gaseous [Cu(NEtMe)]2 by ωB97M-V//PBE0-D3(BJ) -> ground-state spin multiplicity 1
Te-doped Si (Fd-3m, 3.9×10²⁰ cm⁻³, 0.781 at.% substitutional Te), periodic array of neutral dopants, at the undoped r2SCAN lattice, no spin-orbit coupling by HSE06 on r²SCAN geometries (remark: not checked against measurements) -> number of free electrons per dopant 2, computed band gap of the undoped host 1.143 eV
1,2,4-triazole adsorbed on β-Si3N4(0001) with 6.0 F and 6.0 NH per nm², coverage 0.67 per nm², intact by r²SCAN+rVV10 -> shortest hydrogen bond (N-H···F, from the adsorbate's H to the acceptor) 2.00 Å, largest change in C-N bond length on adsorption -0.005 Å, largest change in N-H bond length on adsorption 0.004 Å, largest change in N-N bond length on adsorption 0.003 Å
HfF$_4$ (100), reaction Hf* + F* + H2(g) → HfH* + HF(g) at a top Hf atom (originally bonded to 6 F), 1.52 nm² cell by r²SCAN+rVV10 (remark: not checked against measurements) -> reaction energy of the ligand's uptake 2.36 eV
aqueous [Zn(NO3)(OH)(H2O)3], distorted octahedral, singlet, ligand bound by 2 O; ligand, in any protonation state: nitrate by ωB97M-V/SMD//B3LYP-D4 with no outer waters -> lowest Wiberg bond order from Zn to the ligand's O 0.07, highest Wiberg bond order from Zn to the ligand's O 0.08, Wiberg bond order from Zn to hydroxide 0.24, Wiberg bond order from Zn to water 0.10
the reaction AlCl2I* → AlClI* + Cl* on Al/Ni-terminated NiAl(110) by harmonic transition-state theory on RPBE//rev-vdW-DF2 -> log10 of the backward rate constant in s⁻¹ (300 °C, per site at unit coverages) 11.3, log10 of the reaction probability per collision from the gas (300 °C) -1.7
0.25 ML O(hcp)/Ru(0001) in the (2×2) phase, MoOCl4 adsorbed, 1.01 nm² cell by optB88-vdW//r²SCAN+rVV10 (remark: not checked against measurements) -> molecular adsorption energy (negative if bound) -2.97 eV
cubic Ta (No. 229), monovacancy by r2SCAN -> relaxation volume (216-site supercell) -8.0 Å³, distance from the vacant site to the nearest Ta atom 2.71 Å
slab model of the monoclinic ZrO$_2$ ($\bar{1}$11) surface (P21/c, free-standing, 6 cation layers), bare, doped with 1 Sr for Zr and 1 O vacancy per 44 Å² cell, dopants in the outermost cation layer by r²SCAN+rVV10 (remark: this method missed its lab check) -> segregation energy from the film's middle (negative if favorable) -2.407 eV per Sr
non-crystalline In–Ga–Zn oxide with [In]:[Ga]:[Zn] = 3:2:1, O atom (bonded to 3 Ga; 3.71 Å from the defect) at an O vacancy (charge +2; the missing O was bonded to 4 In; nearest metals In at 2.4 Å, In at 2.6 Å, In at 2.6 Å, In at 2.7 Å and Ga at 3.8 Å) by r2SCAN (remark: such values missed their lab check; a learned potential made the glass) -> quadrupole coupling C_Q of ¹⁷O 5.61 MHz, field-gradient asymmetry η 0.35
orthorhombic Al$_2$Ti (No. 65), with the a axis shorter than b by r2SCAN (remark: not checked against measurements; uses lower magnetic states in which it wasn't relaxed) -> Schottky defect formation energy per formula unit (defects far apart) 5.02 eV, antisite pair formation energy (defects far apart) 2.33 eV, Al Frenkel pair formation energy (defects far apart) 5.66 eV, Ti Frenkel pair formation energy (defects far apart) 5.72 eV
hydroxylated m-HfO$_2$ (001) surface, bridging OH density 7.6 nm⁻², following replacement of 1.9 OH nm⁻² by F, reaction OH(surface) + HF(g) → F(surface) + H2O(g), 1.05 nm² cell by HSE06//r²SCAN+rVV10 (remark: not checked against measurements) -> mean reaction energy (from zero up to this coverage) -0.48 eV, mean reaction energy (from 0.9 per nm² up to this coverage) -0.48 eV
dissociation step *Al(CH$_3$)$_3$ → *Al(CH$_3$)$_2$ + *CH$_3$ on Cl/Rh(111) with 6.0 Cl atoms per nm² already on the surface, 1.01 nm² cell by rev-vdW-DF2 (remark: the layer rearranges into a higher form than its reference, and a lower one may exist) -> Al-C distance in the transition state (breaking bond) 2.43 Å, magnitude of the transition state's imaginary frequency (rigid slab) 77 cm-1, net Bader charge on the adsorbate in the transition state 0.89 e, zero-point correction to the forward barrier 0.00 eV
Gd-substituted wurtzite GaN (33.3% cation-site substitution), stress-free, one quasi-random Ga32Gd16N48 cell, uniform polarization reversal through the layered hexagonal structure by r²SCAN+rVV10 -> spontaneous polarization (half the charge switched along c) 107.5 μC/cm², mean travel of the anions relative to the cations 1.202 Å, effective charge of an anion over its travel -3.00 e
Mo(110) with 5.4 Cl per nm² on its terrace, etch step *MoCl2 + *Cl → MoCl3(g) (the Mo is an adatom, and takes Cl from the terrace), 1.12 nm² cell by r²SCAN+rVV10 (remark: a structure isn't fully relaxed) -> Bader charge of the reacting Cl atom at the transition state -0.60 e
a-In-Ga-O (cation ratio In:Ga = 2:1), Ga atom (bonded to 4 O; 3.78 Å from the defect) at an O vacancy holding one H (charge -1; as H on metal; the missing O was bonded to 3 In and 1 Ga; nearest metals In at 1.7 Å, Ga at 2.2 Å, In at 2.2 Å, Ga at 2.5 Å and Ga at 3.5 Å) by r2SCAN (remark: such values missed their lab check; a learned potential made the glass; metals trap two of the electrons, and in HSE06 such forms are almost never as stable as charge +1) -> quadrupole coupling C_Q of ⁷¹Ga 17.5 MHz, field-gradient asymmetry η 0.55
isolated neutral K–La atom pair, lowest electronic state found, relative to the separate atoms by scalar-relativistic LDA (remark: not checked against measurements) -> interaction energy (2 Å apart) 4.501 eV, interaction energy (2.2 Å apart) 1.819 eV, interaction energy (2.4 Å apart) 0.533 eV, interaction energy (2.6 Å apart) -0.075 eV, interaction energy (2.8 Å apart) -0.392 eV, interaction energy (3 Å apart) -0.578 eV
a-SiO$_2$ with a surface OH coverage of 4.1 per nm², reaction O-H* + MoO2Cl2 → O-MoO2Cl* + HCl at a full inhibitor layer of (dimethylamino)trimethylsilane (bound by SiMe3(NMe2) + H* → SiC3H9* + C2H7N; 2.8 per nm²), 1.45 nm² cell, gas at 10 Pa by transition-state theory on r²SCAN+rVV10 (remark: not checked against measurements; one patch of a glass that a learned potential made; the slab has a lower form; with estimated vibrations) -> Arrhenius activation energy of the reaction from the adsorbed state (400 °C) 1.03 eV, log10 of the prefactor of the reaction from the adsorbed state in s⁻¹ (400 °C) 11.4, log10 of the rate constant of the reaction from the adsorbed state in s⁻¹ (400 °C) 3.7, log10 of the reverse rate constant in s⁻¹ (400 °C) 8.1, log10 of the reaction probability per collision (400 °C) -10.5
gaseous PbOCl⁺, rearranged, cation of: chlorooxolead by ωB97M-V//ωB97X-D3(BJ) -> ground-state spin multiplicity 1
CH$_3$CH(ads) → CH$_2$CH(ads) + H(ads) on Al-terminated Al$_3$Ta(110) by r²SCAN+rVV10//rev-vdW-DF2 (remark: not checked against measurements) -> reaction energy (each species adsorbed separately) 0.72 eV
clean Pt(111), one impact of a neutral 6.8 eV Xe atom, incident at 45° from the normal, on a line that passes 0.44 Å from Pt at the top and 1.89 Å from Pt at the top, slab at 0 K, depths below the host's highest atom, negative above it by r²SCAN molecular dynamics (remark: one trajectory, not a mean) -> kinetic energy of the slab (at 348.7 fs) 1.54 eV
non-crystalline In–Ga–Zn oxide with [In]:[Ga]:[Zn] = 5:1:3, Zn atom (bonded to 5 O; 3.30 Å from the defect) at interstitial H (charge +1; as a hydroxyl; nearest metals Zn at 2.3 Å, In at 2.6 Å, In at 2.7 Å, In at 2.7 Å and Zn at 3.0 Å) by HSE06 on r²SCAN geometries (remark: such values missed their lab check; a learned potential made the glass) -> quadrupole coupling C_Q of ⁶⁷Zn 16.8 MHz
SiGe (F-43m) with P on 3.12% of the Si sites (7.3×10²⁰ cm⁻³), ordered alloy, periodic array of neutral dopants, at the undoped r2SCAN lattice, no spin-orbit coupling by HSE06 on r²SCAN geometries (remark: not checked against measurements) -> shift of the valence band edge on doping (aligned at the host's cores) -0.051 eV, spectral weight kept by the valence band edge 99 %, share of the valence band edge on P 1.4 %, shift of the conduction band edge on doping (aligned at the host's cores) -0.065 eV, spectral weight kept by the conduction band edge 96 %, share of the conduction band edge on P 4.5 %
a-Ga-Zn-O (cation ratio Ga:Zn = 1:2), O atom (bonded to 4 Zn; 2.30 Å from the defect) at an O vacancy (charge +2; the missing O was bonded to 4 Zn; nearest metals Zn at 2.1 Å, Zn at 2.4 Å, Zn at 2.5 Å, Zn at 2.9 Å and Ga at 3.0 Å) by r2SCAN (remark: not checked against measurements; a learned potential made the glass; includes a lasting rearrangement of the glass; without the cell's charged background, about 0.2 eV higher per unit of positive charge; with the core hole its sign may differ) -> initial-state O 1s binding-energy shift (relative to its element's mean in the defect-free film) 0.09 eV, initial-state O 1s binding-energy shift (relative to the same atom without the defect) -0.03 eV
a 2-atom Ag cluster on bare TiN(100), lowest form found, unreacted with the surface by r²SCAN+rVV10 (remark: this method missed its lab check) -> binding energy per atom against isolated adatoms (positive if bound) 0.20 eV, energy to detach one atom as an isolated adatom 0.39 eV, energy per atom relative to the bulk metal 1.40 eV, binding energy per atom against free atoms (positive if bound) 1.77 eV
monoclinic HfO$_2$(001) film on an amorphous SiO$_2$ substrate, O atom (bonded to 1 Si at 1.61 Å and 2 Hf at 2.26 to 2.29 Å; 4.7 Å from the defect's centre; 0.2 Å into the monoclinic HfO2 from the interface) at an O vacancy with 2 La in place of 2 Hf beside it (charge 0; 0.9 Å into the monoclinic HfO2 from the interface) in a stack by r²SCAN ΔSCF on HSE06 geometries (remark: atoms' shifts narrowly missed their lab check; one small model of the interface; includes a wider rearrangement of the stack) -> core-level O 1s binding-energy shift (relative to the mean line inside the monoclinic HfO2 without the defect) 0.64 eV
one Fe atom on free-standing graphene with a six-atom hole (one ring) whose 6 rim atoms are replaced by N, where it lands, in a periodic sheet of 66 atoms by r²SCAN+rVV10 -> work function (on the atom's side) 4.02 eV
gas-phase reaction Pb(OiPr)4 → Pb(OH)(OiPr)3 + propene by PBE0-D3(BJ)//ωB97M-V (remark: not checked against measurements) -> activation enthalpy at 298 K (one step) 237.3 kJ/mol
gas-phase ligand exchange WH2Cp2 + AlH3 → WH3Cp + AlH2Cp by r²SCAN-D4//ωB97X-D3(BJ) (remark: not checked against measurements; strong spin-orbit coupling is left out) -> transition-state enthalpy at 298 K (relative to the separated reactants, triplet path, step 1 of 2) 56.3 kJ/mol
orthorhombic IrSi (No. 62), V_Ir–H complex by RPBE on rescaled r²SCAN geometries (remark: not checked against measurements) -> log10 of the vacancies per host atom needed to trap half of the H (100 °C) -8.1, log10 of the vacancies per host atom needed to trap half of the H (400 °C) -4.4, log10 of the vacancies per host atom needed to trap half of the H (800 °C) -2.7
elementary step AlH(CH$_3$)$_2$* + CuCl* → AlH(CH$_3$)$_2$Cl* + Cu* on Al-terminated θ-CuAl$_2$(001) by harmonic transition-state theory on RPBE//rev-vdW-DF2 (remark: no saddle, as the path falls straight to the products) -> log10 of the forward rate constant in s⁻¹ (200 °C, per site at unit coverages) 5.8, log10 of the forward rate constant in s⁻¹ (300 °C, per site at unit coverages) 6.9, log10 of the forward rate constant in s⁻¹ (400 °C, per site at unit coverages) 7.6
polar orthorhombic (Pca21) HfO2 with Mg on 6.25% of the cation sites and compensating vacancies on 3.12% of the O sites, (111) film at +2% biaxial strain, one quasi-random Hf30Mg2O62 cell by PBEsol (remark: not checked against measurements) -> lattice constant a 5.252 Å, lattice constant b 5.066 Å, lattice constant c 5.071 Å